Calculated properties

Q: What does DFT-r2SCAN give for Ni7AlAs2 [I4/mmm]?
A: The unsigned quadrupole coupling constant (QCC) of As is 2.51 MHz and the As NQR frequency ν_NQR (highest line) is 1.25 MHz.

Q: What does r²SCAN+rVV10 give for BaMgCdBi2 [P3m1]?
A: The unsigned quadrupole coupling constant (QCC) of Mg is 0.624 MHz, the Mg NQR frequency ν_NQR (highest line) is 0.187 MHz, the electric field gradient (EFG) V_zz at cadmium nuclei is -0.38 ×10²¹ V/m² and the asymmetry parameter η of the Cd EFG tensor is 0.00.

Q: What does DFT-r2SCAN give for CoPtB [Fdd2]?
A: The unsigned quadrupole coupling constant (QCC) of B is 0.213 MHz and the B NQR frequency ν_NQR (highest line) is 0.115 MHz.

Task: estimate the DFT-r2SCAN result for ThNiSi [I4_1md].
Answer: unsigned quadrupole coupling constant (QCC) of Ni 30.3 MHz, Ni NQR frequency ν_NQR (highest line) 15.2 MHz, electric field gradient (EFG) V_zz at silicon nuclei 0.90 ×10²¹ V/m² and asymmetry parameter η of the Si EFG tensor 0.61

Q: What does DFT-r2SCAN give for Sr2ScS3 [P-3m1]?
A: The unsigned quadrupole coupling constant (QCC) of Sc is 1.41 MHz and the Sc NQR frequency ν_NQR (highest line) is 0.302 MHz.

Task: estimate the DFT-r2SCAN result for ScZnGa [P-6m2].
Answer: unsigned quadrupole coupling constant (QCC) of Zn 14.7 MHz, Zn NQR frequency ν_NQR (highest line) 4.42 MHz, electric field gradient (EFG) V_zz at gallium nuclei 7.80 ×10²¹ V/m², asymmetry parameter η of the Ga EFG tensor 0.00, unsigned quadrupole coupling constant (QCC) of Ga 32.2 MHz and Ga NQR frequency ν_NQR (highest line) 16.1 MHz

Q: What does r²SCAN+rVV10 give for RbLaTeSe [R3m]?
A: The unsigned quadrupole coupling constant (QCC) of La is 18.1 MHz, the La NQR frequency ν_NQR (highest line) is 3.87 MHz, the electric field gradient (EFG) V_zz at tellurium nuclei is 1.72 ×10²¹ V/m², the asymmetry parameter η of the Te EFG tensor is 0.00, the electric field gradient (EFG) V_zz at selenium nuclei is -0.08 ×10²¹ V/m² and the asymmetry parameter η of the Se EFG tensor is 0.00.

Q: What does DFT-r2SCAN give for Rh5GaAl2 [Pbam]?
A: The unsigned quadrupole coupling constant (QCC) of Al is 4.51 MHz and the Al NQR frequency ν_NQR (highest line) is 1.35 MHz.

Task: estimate the DFT-r2SCAN result for Au4ZnGa [Cmc2_1].
Answer: unsigned quadrupole coupling constant (QCC) of Ga 29.7 MHz and Ga NQR frequency ν_NQR (highest line) 16.8 MHz

Q: What does r²SCAN+U give for PuTiO3Cl [C2/m]?
A: The unsigned quadrupole coupling constant (QCC) of Cl is 4.14 MHz and the Cl NQR frequency ν_NQR (highest line) is 2.09 MHz.

Task: estimate the DFT-r2SCAN result for RbH4Cl [Pmmn].
Answer: unsigned quadrupole coupling constant (QCC) of Cl 0.110 MHz and Cl NQR frequency ν_NQR (highest line) 0.058 MHz

Q: What does r²SCAN+U give for SrMoO3 [C2/m]?
A: The unsigned quadrupole coupling constant (QCC) of Mo is 5.75 MHz and the Mo NQR frequency ν_NQR (highest line) is 1.66 MHz.